At the HSE06 level, amorphous As3Te2 (remark: a learned potential made the glass) shows a theoretical E_g (without band tails) of 1.34 eV.
According to HSE06, amorphous SiAsSe (atomic ratio Si:As:Se = 11.5:37:51.5) (remark: a learned potential made the glass) has a theoretical E_g (without band tails) of 2.34 eV.
According to HSE06, amorphous GeSe (atomic ratio Ge:Se = 32:68) (remark: a learned potential made the glass) has a theoretical E_g (without band tails) of 2.29 eV.
At the HSE06 level, amorphous As16Si8Te59.3Se16.7 (remark: a learned potential made the glass) shows a theoretical E_g (without band tails) of 1.45 eV.
At the r²SCAN+D3 level, amorphous GeSiTeSe (atomic ratio Ge:Si:Te:Se = 37:13:19:31) (remark: a learned potential made the glass) shows a theoretical E_g (without band tails) of 1.33 eV.
According to HSE06, amorphous GaGeAsTeSe (atomic ratio Ga:Ge:As:Te:Se = 13:18:27:34.4:7.6) (remark: a learned potential made the glass) has a theoretical E_g (without band tails) of 1.53 eV.
At the HSE06 level, amorphous Ga15Te85 (remark: a learned potential made the glass) shows a theoretical E_g (without band tails) of 1.15 eV.
At the r²SCAN+D3 level, amorphous GeSbSeS (atomic ratio Ge:Sb:Se:S = 5:12:56.4:26.6) (remark: a learned potential made the glass) shows a theoretical E_g (without band tails) of 1.50 eV.
According to r²SCAN+D3, amorphous GeAsSe (atomic ratio Ge:As:Se = 29:27:44) (remark: a learned potential made the glass) has a theoretical E_g (without band tails) of 1.44 eV.
According to HSE06, amorphous GeSeS (atomic ratio Ge:Se:S = 16.5:70.1:13.4) (remark: a learned potential made the glass) has a theoretical E_g (without band tails) of 2.47 eV.
According to HSE06, amorphous GaGeSbSe (atomic ratio Ga:Ge:Sb:Se = 12:23:24:41) (remark: a learned potential made the glass) has a theoretical E_g (without band tails) of 1.49 eV.
According to HSE06, amorphous SiTe4 (remark: a learned potential made the glass) has a theoretical E_g (without band tails) of 1.50 eV.
According to HSE06, amorphous As39Si11.5Te41.1Se8.4 (remark: a learned potential made the glass) has a theoretical E_g (without band tails) of 1.59 eV.
According to HSE06, amorphous AsSe (atomic ratio As:Se = 22:78) (remark: a learned potential made the glass) has a theoretical E_g (without band tails) of 2.23 eV.
At the HSE06 level, amorphous GeSbTe (atomic ratio Ge:Sb:Te = 10:14:76) (remark: a learned potential made the glass) shows a theoretical E_g (without band tails) of 1.12 eV.
According to HSE06, amorphous GeSbSeS (atomic ratio Ge:Sb:Se:S = 14:25:26.8:34.2) (remark: a learned potential made the glass) has a theoretical E_g (without band tails) of 2.34 eV.
At the HSE06 level, amorphous GeAsTeS (atomic ratio Ge:As:Te:S = 12:11:42.4:34.6) (remark: a learned potential made the glass) shows a theoretical E_g (without band tails) of 1.73 eV.
At the HSE06 level, amorphous GeTeS (atomic ratio Ge:Te:S = 22:25.7:52.3) (remark: a learned potential made the glass) shows a theoretical E_g (without band tails) of 2.13 eV.
According to HSE06, amorphous GeTeSe (atomic ratio Ge:Te:Se = 33:10.7:56.3) (remark: a learned potential made the glass) has a theoretical E_g (without band tails) of 1.95 eV.
At the r²SCAN+D3 level, amorphous GeAsTeSe (atomic ratio Ge:As:Te:Se = 18:12:46.9:23.1) (remark: a learned potential made the glass) shows a theoretical E_g (without band tails) of 1.20 eV.
According to HSE06, amorphous GeSiTeSe (atomic ratio Ge:Si:Te:Se = 29:10:9.2:51.9) (remark: a learned potential made the glass) has a theoretical E_g (without band tails) of 1.95 eV.
At the HSE06 level, amorphous AsSeS (atomic ratio As:Se:S = 34:28.4:37.6) (remark: a learned potential made the glass) shows a theoretical E_g (without band tails) of 2.48 eV.
At the r²SCAN+D3 level, amorphous GeSiAsTe (atomic ratio Ge:Si:As:Te = 21:6:27:46) (remark: a learned potential made the glass) shows a theoretical E_g (without band tails) of 1.10 eV.
According to HSE06, amorphous GeSiS (atomic ratio Ge:Si:S = 26:10:64) (remark: a learned potential made the glass) has a theoretical E_g (without band tails) of 2.91 eV.
At the HSE06 level, amorphous As41Te59 (remark: a learned potential made the glass) shows a theoretical E_g (without band tails) of 1.33 eV.
According to HSE06, amorphous SbTeS (atomic ratio Sb:Te:S = 18:44.3:37.7) (remark: a learned potential made the glass) has a theoretical E_g (without band tails) of 1.37 eV.
According to r²SCAN+D3, amorphous AsTe (atomic ratio As:Te = 42:58) (remark: a learned potential made the glass) has a theoretical E_g (without band tails) of 0.99 eV.
At the HSE06 level, amorphous GeAsTe (atomic ratio Ge:As:Te = 23:19:58) (remark: a learned potential made the glass) shows a theoretical E_g (without band tails) of 1.37 eV.
According to HSE06, amorphous GeAsS (atomic ratio Ge:As:S = 28:27:45) (remark: a learned potential made the glass) has a theoretical E_g (without band tails) of 2.32 eV.
According to HSE06, amorphous GaGeTeSe (atomic ratio Ga:Ge:Te:Se = 7:40:32.9:20.1) (remark: a learned potential made the glass) has a theoretical E_g (without band tails) of 1.50 eV.
At the HSE06 level, amorphous SiTeSe (atomic ratio Si:Te:Se = 18:28.7:53.3) (remark: a learned potential made the glass) shows a theoretical E_g (without band tails) of 1.92 eV.
At the HSE06 level, amorphous GeAsSeS (atomic ratio Ge:As:Se:S = 24:24:7.8:44.2) (remark: a learned potential made the glass) shows a theoretical E_g (without band tails) of 2.39 eV.